With r2SCAN+rVV10, we obtain for the antipolar Pbca phase of HfO2 (clamped to the polar phase's (101) plane at +2% biaxial strain, in its own lowest orientation) (remark: not checked against measurements) an energy referenced to the polar Pca21 film of -11.9 meV per formula unit.
With HSE06 on r2SCAN+rVV10 geometries, we obtain for ZrO2:Gd (Pca2₁, 6.25% cation-site substitution, 1.56% of O sites vacant for charge balance) (clamped to the polar phase's (111) plane at +2% biaxial strain, in its own lowest orientation, one quasi-random Zr30Gd2O63 cell) (remark: not checked against measurements) an energy referenced to the polar Pca21 film of 0.0 meV per formula unit.
Calculations on polar orthorhombic HfO2 with Ti substituting for 6.25% of the cations (clamped to the polar phase's (001) plane at -1% biaxial strain, in its own lowest orientation, one quasi-random Hf30Ti2O64 cell) with r2SCAN+rVV10 (remark: not checked against measurements) yield an energy referenced to the polar Pca21 film of 0.0 meV per formula unit.
Calculations on Hf0.5Zr0.5O2:Sc (Pca2₁, 6.25% cation-site substitution, 1.56% of O sites vacant for charge balance) (clamped to the polar phase's (001) plane at +1% biaxial strain, in its own lowest orientation, one quasi-random Hf15Zr15Sc2O63 cell) with r²SCAN (remark: not checked against measurements) yield an energy referenced to the polar Pca21 film of -5.5 meV per formula unit.